Calculated properties

Q: What does r2SCAN+rVV10 give for Bi1 Mg3 O5 (P-1)?
A: The density ρ is 5.94 g/cm³, the energy above the convex hull of competing phases is 47 meV/atom and the cohesive energy (E$_{coh}$) is 4.83 eV atom⁻¹.